We ran r2SCAN on the (001) face of C3A (Ca3Al2O6) [I4/mmm] (O termination above Ca) and found that its tensile surface stress averaged over directions is 2.2 N/m.